With HSE06 ΔSCF on r2SCAN+rVV10 geometries, we obtain for a surface Al atom (bonded to 5 O; 1.6 Å below the adsorbate-free surface's top heavy atom) beside reacted NbCl5 (split into Cl4Nb (on Al and O) and Cl (on Al)) on clean α-Al₂O₃(0001) surface (at a coverage of 0.73/nm²) (remark: its lab check passed, but had no case like this; other products may be lower) a ΔBE(Al 2p3/2) vs. the substrate peak of 0.70 eV.